With HSE06, we obtain for a complex of an aluminum-for-gallium substitution and a nitrogen interstitial in gallium nitride GaN (charge 0, spin 1/2, about C1 symmetry, nucleus: Ga with 4 N at 1.89 to 1.94 Å, 2.78 Å from the atom with the most spin) (remark: the isotropic part lacks core polarization) an isotropic ⁶⁹Ga hyperfine coupling a of 92.1 MHz and an axial ⁶⁹Ga hyperfine coupling b (A∥ = a + 2b) of 13.0 MHz.